## SrZnF$_6$ (strontium zinc fluoride) (space group P$\bar{1}$, triclinic)
r2SCAN and HSE06 results
static permittivity: 11.9